Simulation summary

Task: estimate the HSE06 on r2SCAN+rVV10 geometries result for w-AlN:In with In at 33.3% of cation sites ((0001) film at -2% biaxial strain, one quasi-random Al32In16N48 cell, lowest unconstrained path found for polarization reversal in 48 formula units).
Answer: calculated bandgap energy (at the transition state) 2.97 eV

Q: What does LDA give for antipolar o-Hf<sub>0.5</sub>Zr<sub>0.5</sub>O<sub>2</sub> (Pbca) with 3.12% Mg cation substitution compensated by 1.56% vacancies on the O sublattice (clamped to the polar phase's (111) plane at 0% biaxial strain, in its own lowest orientation, one quasi-random Zr16Hf15MgO63 cell) (remark: not checked against measurements)?
A: The calculated bandgap energy (counting any defect levels) is 3.78 eV.

Q: What does HSE06 on r2SCAN+rVV10 geometries give for ZnO with 41.7% cation-site Mg doping in the layered-hexagonal (h-BN-type) phase, layers held planar (stress-free, one quasi-random Zn28Mg20O48 cell) (remark: this method missed its lab check)?
A: The calculated bandgap energy (counting any defect levels) is 3.31 eV.

Q: What does HSE06 on r2SCAN+rVV10 geometries give for the 180° DW on (010) in o-HfO<sub>2</sub> (Pca21) (with the tetragonal pattern kept and the polar layers in register, at -1% biaxial strain across the polar axis) (remark: not checked against measurements)?
A: The calculated bandgap energy (of a single domain, on the supercell's k-mesh) is 6.13 eV, the calculated bandgap energy (with the walls, on the supercell's k-mesh) is 6.02 eV, the VBM energy measured from the VBM of a single domain is 0.14 eV and the conduction band edge relative to a single domain's is 0.02 eV.